Calculated properties

Compound, Symmetry, System, Functional, Distance between the Cu-Cu neighbours that the load stretches most (at 10% biaxial strain) [Å]
Cu, Fm-3m, "isotropic in-plane tensile strain, (111) orientation, out-of-plane lattice spacing optimized", DFT (r2SCAN), 2.779